{"compound": "Zn2SeS", "space_group": "P-4m2", "method": "DFT (r2SCAN)", "density [g/cm³]": 4.76, "energy above competing phases [meV/atom]": 10, "cohesive energy [eV/atom]": 3.01}
{"compound": "CsCo2As2", "space_group": "I4/mmm, no. 139", "method": "DFT (r2SCAN)", "bulk modulus [GPa]": 53}
{"compound": "TaO(AsO4)", "space_group": "Cc, no. 9", "method": "DFT (r2SCAN)", "theoretical least direct gap [eV]": 4.30}
{"compound": "(150) Be5Si3 surface", "space_group": "Cmcm, no. 63", "method": "DFT (r2SCAN)", "surface energy [J/m2]": 0.59}
{"compound": "epsilon1-Cu3Ge", "space_group": "Pmmn, no. 59", "method": "DFT (r2SCAN)", "spin polarisation of the current, negative for the minority spin [%]": 0.00, "lowest plasma frequency of any direction [eV]": 6.21, "highest plasma frequency of any direction [eV]": 7.64, "resistivity times mean free path [10⁻¹⁶ Ω m²]": 9.9, "resistivity times mean free path, along the best axis [10⁻¹⁶ Ω m²]": 8.6, "resistivity times mean free path, along the worst axis [10⁻¹⁶ Ω m²]": 11.5}
{"compound": "BiP2O6", "space_group": "Ccce, no. 68", "method": "r2SCAN+rVV10", "volume [Å³/atom]": 15.6}
{"compound": "Hf6CN", "space_group": "P-31c", "method": "DFT (r2SCAN)", "plasma energy in r2SCAN [eV]": 2.24, "resistivity at 300 K of a square wire 8 nm wide in r2SCAN [μΩ cm]": 165.2, "phonon-limited resistivity at 77 K by Ziman's formula in r2SCAN [μΩ cm]": 23.14, "Drude lifetime of the electrons at 300 K in r2SCAN [fs]": 7.0, "rise of the phonon-limited resistivity with temperature at 300 K [% per K]": 0.382, "ratio of the highest to the lowest resistivity by direction in r2SCAN": 1.02}
{"compound": "cubic Zr2C", "space_group": "Fd-3m", "system": "spin-orbit: if heavy", "method": "DFT (r2SCAN)", "resistivity at 300 K of a square wire 8 nm wide in r2SCAN, with any correction for spin-orbit coupling [μΩ cm]": 39.0}
{"compound": "(001) AuSbTe surface", "space_group": "P2_12_12_1, no. 19", "method": "r2SCAN+rVV10", "surface energy [J/m2]": 0.24}
{"compound": "(01-12) LuCuTe2 surface", "space_group": "P3m1, no. 156", "method": "DFT (r2SCAN)", "surface energy [J/m2]": 0.34}
{"compound": "W2IrN", "space_group": "P-6m2, no. 187", "method": "r2SCAN, with independent particles", "film's extinction coefficient k at 365 nm": 2.86, "film's refractive index n at 365 nm": 3.84}
{"compound": "Cd5OS4", "space_group": "I-4m2", "method": "hybrid DFT (HSE06)", "complexity factor of the electrons in HSE06": 0.9, "electron mass in HSE06, in the lightest direction [mₑ]": 0.17, "electron mass in HSE06, in the heaviest direction [mₑ]": 0.18, "least vertical distance from the electrons' band to the next, near its edge, in HSE06 [eV]": 1.95, "assured complexity factor of the electrons in HSE06": 0.9, "assured density-of-states mass of the electrons in HSE06 [mₑ]": 0.17}